First-principles data

r2SCAN+rVV10 predicts that BaLa₅Te₈ in I4̄ has a closest La–Te contact distance of 3.24 Å and a closest Ba–Te contact distance of 3.38 Å.
DFT (r2SCAN) gives NiAuIn₄ in P4/mmm a closest Ni–In contact distance of 2.68 Å and a closest Au–In contact distance of 2.83 Å.
hybrid DFT (HSE06) predicts that MgNiF₆ in R3̄ has a calculated band-gap energy of 4.2 eV.
DFT (r2SCAN) predicts that BaCuGe in Pnma has a bare conduction-electron plasma energy Ep of 2.34 eV, a smallest principal value of unscreened ħω_p of 0.99 eV, a lowest-energy plasmon of 10.63 eV, a solar absorptance αs (opaque) of 55 %, a visible light transmittance of a 10 nm film of 37 % and a hyperbolic bandwidth of 0.15 eV.
DFT (r2SCAN) gives ordered Mg₀.₅Hg₀.₅SeO₄ in C2/m a m*_DOS (electrons) of 0.49 m_0, a conduction-band effective DOS at room temperature of 8.5e+18 per cm³, an energy difference between the first and second conduction bands of 2.51 eV, an effective hole mass of 3.1 m_0, a hole density-of-states effective mass of 7.3 m_0 and an effective DOS Nv (T = 300 K) of 4.9e+20 per cm³.
DFT (r2SCAN) gives FeRh2B in Pnma an atomic volume of 12 Å3/atom.
DFT (r2SCAN) gives ordered SrMg₀.₅Zn₁.₅Ge₂ in P4̄m2 a Bader volume averaged over Sr sites of 19.2 Å³, a Bader volume averaged over Mg sites of 6.7 Å³, a Bader volume averaged over Zn sites of 17.6 Å³ and a Bader volume averaged over Ge sites of 27.8 Å³.
DFT (r2SCAN) predicts that Y₃Au₂Zn in P4/mmm has an avg. Bader charge (Y) of 1.65 e, an avg. Bader charge (Au) of -1.79 e and an avg. Bader charge (Zn) of -1.38 e.
GW (G₀W₀@r2SCAN) predicts that YGaTeO₆ in P3̄1c has a calculated band-gap energy of 6.1 eV.
DFT (r2SCAN) predicts that CrTiN₂ in R3̄m has a reflectivity for light of wavelength 450 nm of 34 %, a reflectivity for light of wavelength 550 nm of 30 %, a reflectivity for light of wavelength 633 nm of 39 % and a reflectivity for light of wavelength 650 nm of 41 %.
r2SCAN+rVV10 gives Y₃Bi₂Sb in P3̄m1 a L* value of 70, a CIELAB red-green coordinate a* of 0.00, a b* (CIELAB color) of 1 and a metric chroma C*ab of 1.
DFT (r2SCAN) gives MnPt₂Zn₆ in C2/m a size of the spin moment per manganese atom with spin-orbit interaction included of 3.98 μ_B, a size of the spin moment per platinum atom with spin-orbit interaction included of 0.15 μ_B and a total spin moment (SOC included) of 4.41 μB per formula unit.